DFT results

With rev-vdW-DF2//r2SCAN+rVV10, we obtain for Hf(NEtMe)4 adsorbed on hydroxylated β-Ga2O3(010), with 5.8 terminal OH and 5.8 bridging OH per nm² (adsorbed as the whole molecule, 0.49 per square nanometre) (remark: not checked against measurements; at best metastable, as a reacted form is lower in r2SCAN+rVV10) an E<sub>ads</sub> (negative for stable adsorption) of -1.05 eV.